the gas-phase protolysis Pt(MeCp)(CH3)3 + PH3 → Pt(CH3)3(PH2) + MeCpH, MeCpH: 1-methylcyclopentadiene by ωB97X-D3(BJ) => r_H–C (new bond in product 2) 1.11 Å, Mayer bond order between the newly bonded H and C atoms in the second product 0.92
Ga on Al's site near the interface of Al2O3 on GaN(0001), 2.2 Å into the amorphous Al2O3 from interface 1, the Ga face, (0001), of GaN against Al2O3, at a site bonded to 5 O by HSE06 (remark: one site in one model; shallow levels aren't counted; includes a wider rearrangement of the stack) => stable charge state across the GaN band gap 0.00 e
amorphous In-Ga-Zn oxide (In:Ga:Zn = 4:1:1), O atom (bonded to 2 In and 1 Zn; 3.99 Å from the defect) at an O vacancy (charge +2; the missing O was bonded to 4 In; nearest metals In at 2.2 Å, In at 2.5 Å, In at 2.5 Å, In at 2.6 Å and In at 3.1 Å) by r²SCAN (remark: not checked against measurements; a learned potential made the glass; without the cell's charged background, about 0.2 eV higher per unit of positive charge; with the core hole its sign may differ) => ΔEB(O 1s, initial state) with respect to the pristine-film O average 0.01 eV, initial-state chemical shift of the O 1s XPS binding energy from the same atom's defect-free value 0.38 eV
aqueous cleavage of the Si-O bond of SiF-O at a bridgehead of the cage Si(OSiH2O)3SiH (a cluster model of SiO2) by H3PO4, associative attack at 1 molar etchant, with 3 more water molecules included explicitly by LC-ωPBE-D3(BJ)/SMD//B3LYP-D4 (remark: this method missed its lab check; the change with temperature is unreliable) => log10 of the per-bond transition state theory rate in s⁻¹ at 80 °C in 1 M etchant 2.4, log10 of the per-bond transition state theory rate in s⁻¹ at 160 °C in 1 M etchant 2.3
α-GaN, Moᵢ, charge +2, spin 1, about Cs symmetry, nucleus: N with 4 Ga at 1.99 to 2.06 Å and 1 Mo at 2.25 Å, 2.25 Å from the atom with the most spin, mean of 2 alike by PBEsol on HSE06 geometries => ¹⁴N isotropic hyperfine coupling constant 1.73 MHz, axial part b of the ¹⁴N hyperfine interaction (A∥ = a_iso + 2b) 1.29 MHz, ¹⁴N nuclear quadrupole coupling constant -0.58 MHz, atomic spin population (Voronoi partitioning) 0.063 electrons
beta-Ga₂O₃, Al(Ga)-Fe(Ga), charge 0, spin 5/2, on the Ga site with 6 O at a mean 2.00 Å and the Ga site with 6 O at a mean 2.00 Å, about C1 symmetry, nucleus: Al with 6 O at 1.89 to 2.00 Å, part of the defect, 3.03 Å from the atom with the most spin by DD-PBE0 on HSE06 geometries => ²⁷Al CQ 2.34 MHz, atomic spin population (Voronoi partitioning) 0.002 electrons
WC (P6̄m2), WC prototype, uniaxial deformation normal to the (112̄0) plane, zero transverse strain by r²SCAN => normal stress σ along the in-plane [0001] direction at the highest point of the stress-strain curve (σ > 0 in tension) 20.0 GPa, in-plane normal stress perpendicular to [0001] at maximum stress (tension positive) 35.1 GPa, smallest tungsten–carbon separation at maximum stress between atoms that were neighbours at zero strain 2.18 Å, maximum W–C bond length at peak stress (bonds as defined in the unstrained crystal) 2.49 Å
c-BN, Y(B)-V(B), in the lowest-energy configuration along its migration path by r²SCAN (remark: not checked against measurements) => lowest of the three principal elastic dipole components, charge -3, Fermi level pinned to the VBM (positive = lattice dilation) 24.7 eV, middle of the three eigenvalues of the elastic dipole P, charge state q = -3, Fermi level pinned at the VBM, P > 0 for expansion 57.5 eV, highest principal component of the elastic dipole tensor, P_max (charge state -3, Fermi level at the valence band maximum, positive for expansion of the host) 69.4 eV
α-cristobalite SiO₂(101) with 4.9 NH₂ per nm², etch step (*O)2SiF2 + HCl(g) → (*O)SiClF2 + *OH (HCl breaking the Si-O back bond; once the site has reacted with 1 HF), computational cell spanning 1.63 nm² in the surface plane by HSE06-D3(BJ)//r2SCAN+rVV10 (remark: not checked against measurements; a proton is already shared or passed in the adsorbed state; the surface is metastable, as it has a lower form) => reactant adsorption energy (negative if bound) -0.69 eV
(100) AgCl surface, reaction AgI* → Ag vacancy + AgI(g) at a top Ag atom (originally bonded to 4 Cl), simulation cell with a 1.81 nm² cross-section parallel to the surface by HSE06-D3(BJ)//r2SCAN+rVV10 (remark: not checked against measurements; the whole slab distorted, so it may not be the real surface) => desorption energy (E_des) of the etch product 3.03 eV
the reaction Ru(C2H5)Cp(CO)* → Ru(C2H5)(CO)* + (Cp)* on Ru(10-11) by harmonic transition-state theory on optB88-vdW//rev-vdW-DF2 (remark: the same calculation in rev-vdW-DF2 missed its lab check on barriers; only an estimate, as no saddle converged) => log10 kb (s⁻¹ per site, unit coverages) at 300 °C 9.4
WO₃ in the amorphous state, reaction W-O + HCl → W-Cl + H-O of one molecule with one W-O bond, single typical site: bond length 1.93 Å, W under attack with 6 O neighbors, departing O with 2 W neighbors and a bond angle of 109° by r2SCAN on r2SCAN+rVV10 geometries (remark: the same calculation in r2SCAN+rVV10 missed its lab check on reaction energies; a learned potential made the glass; its cells are open ones, with large voids; the search is unsure in glasses with a metal; the attacked bond doesn't fully break) => E(product) − E(empty glass) − E(free molecule) 0.31 eV
reaction Al(N(CH3)2)3* → Al(N(CH3)2)2* + N(CH3)2* on Al/Sc-terminated Al3Sc(111) precovered with 3.4 N(CH3)2 per nm², 2.03 nm² of surface per periodic cell by harmonic transition-state theory on RPBE//rev-vdW-DF2 (remark: the layer rearranges into a higher form than its reference, and a lower one may exist; may be too fast, as any rise to the separated fragments isn't counted; the reactant is unbound in this method, so this means little) => lg(k_fwd/s⁻¹) at 200 °C -15.9, lg(k_fwd/s⁻¹) at 300 °C -11.4, lg(k_fwd/s⁻¹) at 400 °C -8.3
sublimation Hf2(C8H14NO2)2(OiPr)6(s) → Hf2(C8H14NO2)2(OiPr)6(g) (C8H14NO2 has SMILES COCCN=C(C)C=C(C)[O-]), P1̄ molecular crystal, 1 f.u. per primitive unit cell, hypothetical packing using the Zr analogue as template by rev-vdW-DF2 (remark: this method missed its lab check on differences between like compounds) => zero-point energy difference (gas − solid) -5.2 kJ mol⁻¹
HfO₂ (Pca2₁), Sc(Hf), charge +1, spin 1, about C1 symmetry, nucleus: O with 3 Hf at 2.03 to 2.23 Å, 2.57 Å from the atom with the most spin by r2SCAN on HSE06 geometries (remark: a lower, rearranged state exists; the electron may be partly the host's own; in a test radical the isotropic part was over 25% off the all-electron value) => isotropic hyperfine parameter a for ¹⁷O -9.83 MHz, anisotropic ¹⁷O hyperfine coupling constant b (A∥ = a + 2b) -9.76 MHz
single-electron reduction of the [MoOF(OH)₃(H₂O)]⁻ anion to the [MoF(OH)₅]²⁻ dianion in aqueous solution by LC-ωPBE-D3(BJ)/SMD//B3LYP-D4 with no outer waters and a literature proton hydration energy (remark: the same calculation in ωB97M-V/SMD missed its lab check; the method's mean absolute error on like measurements is 0.44 V) => standard potential E° vs. SHE -1.24 V
gas-phase dissociation Cr(C6H6)⁻ (in loosely held pieces) → Cr⁻ + C6H6 by ωB97M-V//ωB97X-D3(BJ) (remark: not checked against measurements) => energy of dissociation at 0 K 0.12 eV
Si(111), with one H on each top Si atom, after 7.8 exchanges per nm² of H for F, one impact of a neutral 25 eV Ar atom, incident along the normal, on a line that passes 1.72 Å from F 1.6 Å above the top and 1.72 Å from Si at the top, slab at 0 K, depths below the host's highest atom, negative above it by r2SCAN molecular dynamics (remark: one trajectory, not a mean) => instantaneous slab kinetic energy (t = 295.6 fs) 5.69 eV, instantaneous slab kinetic energy (t = 379.6 fs) 5.68 eV
Ti₂AlN (P6₃/mmc), migration of the Fe interstitial by PBEsol on r2SCAN geometries => Fe magnetic moment at the saddle point 1.20 μB
hydroxylated hexagonal La₂O₃(0001) with a surface OH concentration of 10.0 × 10¹⁴ cm⁻², C atom (in C4H13HfN2O; bonded to 3 H and N; one of 4 alike) of the adsorbed product of the step O-Hf(NMe2)3* + H2O → O-Hf(NMe2)2(OH)* + HNMe2 (earlier: Hf(NMe2)4 binds at O-H and loses NMe2 as HNMe2), coverage = 0.83/nm2 by r2SCAN on r2SCAN+rVV10 geometries (remark: one of several forms of this termination; the surface is metastable, as it has a lower form; the product may have lower forms) => ground-state partial charge on C from Bader analysis 0.36 e, spread of the C 1s initial-state shifts across like atoms (highest minus lowest) 0.29 eV
α-Al₂O₃, Ga(Al)-Si(Al), charge 0, spin 1/2, about C3 symmetry, nucleus: O with 4 Al at 1.82 to 2.02 Å, 4.17 Å from the atom with the most spin, mean of 3 alike by r2SCAN on HSE06 geometries (remark: this charge is never the stable one; the sign means little, as η is near 1) => oxygen-17 quadrupole coupling constant (QCC) 2.07 MHz
surface reaction Si₃H₈* → SiH₃SiH₂SiH₂* + H* on silicon-terminated CoSi₂(111) precovered with 1.8 PF₃/nm², 1.12 nm² of surface per periodic cell by harmonic transition-state theory on RPBE//rev-vdW-DF2 => log10 kb (s⁻¹ per site, unit coverages) at 300 °C 1.5, log10 of the reactive sticking probability at 300 °C, assuming no blocking by the layer -13.3
In-Ga-Zn oxide (amorphous, 1:3:6 metal atomic ratio), O atom (bonded to 1 In, 2 Ga and 1 Zn; 2.99 Å from the defect) at an O vacancy holding two H (charge 0; as two H on metals; the missing O was bonded to 3 In and 1 Zn; nearest metals Zn at 2.3 Å, In at 2.3 Å, In at 2.4 Å, In at 2.5 Å and In at 3.0 Å) by HSE06 on r2SCAN geometries (remark: such values missed their lab check; a learned potential made the glass) => electric quadrupole coupling constant C_Q of the O-17 nucleus -2.17 MHz
*H₂O → *OH + *H on C₆H₆*-precovered Mo(321), 1.2 C₆H₆* nm⁻², 1.67 nm² of surface per periodic cell by rev-vdW-DF2 => transition-state O–H bond length for the bond being broken 1.26 Å, magnitude of the imaginary frequency at the transition state in the rigid-slab approximation 1382 cm^-1, Q_ads^TS (Bader, net) -0.43 e, change in forward activation energy on including zero-point energy -0.20 eV